{"formula": "reaction cyclo[C(CC)CHCHCHCH]* → CHCHCHCHCCC* on Mo(110) precovered with 10.7 O per nm²", "case": "1.12 nm² cell", "xc": "r2SCAN+rVV10//rev-vdW-DF2", "remark": "the same calculation in rev-vdW-DF2 missed its lab check on clean surfaces' barriers; the layer has a lower arrangement that the search missed; the barrier may be far too high, as the path may not begin at the reactant's lowest pose; the layer rearranges into a higher form than its reference, and a lower one may exist", "ΔΔE_TS (covered − clean, each vs. gas phase) [eV]": 3.07}